When an ordered monolayer of the thiol C11H24OS (R-SH → RS* + ½ H2, R = 11-hydroxyundecyl) on pristine Cu(111) (1-molecule cell, 3.64 molecules/nm²) is calculated with optB88-vdW on rev-vdW-DF2 geometries (remark: this kind of calculation missed its lab check; without the metal adatoms that real thiolates bind; such changes were mostly too negative; noisy by about 0.05 eV), the ΔWF upon coating is -1.16 eV.
When an ordered monolayer of the carboxylic acid C12H24O3 (R-COOH → RCOO* + ½ H2, R = 11-hydroxyundecyl) on pristine Mo(110) (2-molecule cell, 4.09 molecules/nm²) is calculated with BEEF-vdW on rev-vdW-DF2 geometries (remark: this kind of calculation missed its lab check; such changes were mostly too negative; a carboxylate has bent over, and binds through its carbon too), the ΔWF upon coating is -1.13 eV.
When an ordered monolayer of the sulfonic acid C12H26O3S (R-SO3H → RSO3* + H*, R = dodecyl, H* on a surface anion) on clean α-Al$_2$O$_3$(0001) surface (2-molecule cell, 3.41 molecules/nm²) is calculated with rev-vdW-DF2 (remark: this kind of calculation missed its lab check; such changes were mostly too negative), the work function change upon coating (vacuum level shift, no band bending) is -0.14 eV.
We ran optB88-vdW on rev-vdW-DF2 geometries on an ordered monolayer of the amine C18H39N (R-NH2 → RNH2*, R = octadecyl) on pristine W(110) (2-molecule cell, 4.04 molecules/nm²) (remark: this kind of calculation missed its lab check; such changes were mostly too negative; noisy by about 0.05 eV) and found that its ΔWF upon coating is -2.71 eV.